## clean monoclinic ZrO2(-111) surface, I atom (bonded to 2 Zr of the surface) of reacted SiH2I2 (split into H2ISi (on O and Zr) and I (on Zr)), adsorbed at an areal density of 0.75/nm²
r²SCAN+rVV10 results
remark: other products may be lower
shortest I(adsorbate)–Zr(surface) bond length: 3.02 angstrom
maximum I–Zr bond distance to the substrate: 3.31 angstrom
height above the topmost non-hydrogen atom of the adsorbate-free surface: 1.4 angstrom